{"formula": "Ta2Ir", "sg": "I4/mmm", "case": "in the Zr2Ir lattice", "xc": "PBEsol", "lowest optical phonon at the zone centre (negative if imaginary) [cm⁻¹]": 54.11}
{"formula": "AgZnIn", "sg": "F-43m", "xc": "HSE06", "bulk modulus [GPa]": 58}
{"formula": "B4Se4ClF3", "sg": "Amm2", "xc": "r2SCAN+D3(BJ)", "volume [Å³ per atom]": 21.9}
{"formula": "HfZr2C3", "sg": "P3m1", "case": "+0.8% biaxial strain in the (0001) plane", "xc": "mTASK", "calculated smallest direct gap [eV]": 1.064}
{"formula": "Na4AuI2Cl", "sg": "P2/m", "xc": "r2SCAN+D4", "volume [Å³ per atom]": 28.5}
{"formula": "HgCu2SiS2Se2", "sg": "Fmm2", "xc": "r2SCAN", "remark": "without LO-TO splitting", "highest zone-center phonon [cm⁻¹]": 466}
{"formula": "Al6PAs2Sb3", "sg": "P3m1", "case": "(0001)-plane biaxial strain: -0.75%", "xc": "SCAN+rVV10", "volume [Å³ per atom]": 25.1}
{"formula": "YCoAl2", "sg": "Cmcm", "case": "+1% uniaxial strain along [100]", "xc": "r2SCAN", "volume [Å³ per atom]": 17.7}
{"formula": "Li7TaO6", "sg": "R3", "xc": "r2SCAN+D3(BJ)", "mean electronic relative permittivity": 3.236, "long-wavelength refractive index (mean over directions)": 1.799, "birefringence (extraordinary less ordinary index)": 0.039}
{"formula": "NiSn2", "sg": "Fm-3m", "xc": "LDA", "formation energy [eV per atom]": -0.24}
{"formula": "PdPt5Fe2", "sg": "I4/mmm", "xc": "PET-OMat-S (machine-learned potential)", "remark": "not the ground state; without LO-TO splitting", "highest zone-center phonon [cm⁻¹]": 219}
{"formula": "CaAuB", "sg": "P-6m2", "xc": "rVV10", "remark": "doubtful", "mean Fermi velocity [10⁵ m/s]": 5.456}
{"formula": "Zr4CN3", "sg": "Pmmm", "xc": "r2SCAN", "phonon-limited resistivity at 300 K [μΩ cm]": 15.9}
{"formula": "CrTiSi3C5", "sg": "P3m1", "xc": "CHGNet 0.3.0 (machine-learned potential)", "remark": "without LO-TO splitting", "highest zone-center phonon [cm⁻¹]": 787}
{"formula": "Ag4Al", "sg": "Immm", "xc": "HSE06", "remark": "doubtful: it includes the strain energy of another functional's geometry", "formation energy [eV per atom]": -0.03}
{"formula": "Sc3ZnGa3Ge2", "sg": "P-62m", "xc": "AM05", "formation energy [eV per atom]": -0.59}